1. (1 0 0) monoclinic ordered Hf$_{0.5}$Zr$_{0.5}$Si surface (P2$_{1}$/m), 5.3 Å film: r2SCAN WF 3.73 eV
2. Mn2FeCo (Immm), (010) surface, 3.9 Å film: PBEsol (remark: doubtful) WF 4.82 eV